HSE06 on r²SCAN geometries run on amorphous InGaZnO4, In atom (with a share of the trapped electrons; neighbours O at 2.10, 2.16, 2.25 and 2.26 Å; nearest metal Ga at 2.63 Å; 1.86 Å from the defect) at an O vacancy (charge 0; the missing O was bonded to 2 In and 1 Ga; nearest metals Ga at 1.7 Å, In at 1.9 Å, In at 2.7 Å, In at 3.5 Å and In at 3.6 Å) (remark: such values missed their lab check, which had only other elements; a learned potential made the glass) finished: C_Q (e²qQ/h) of ¹¹⁵In = -262 MHz, EFG tensor asymmetry = 0.58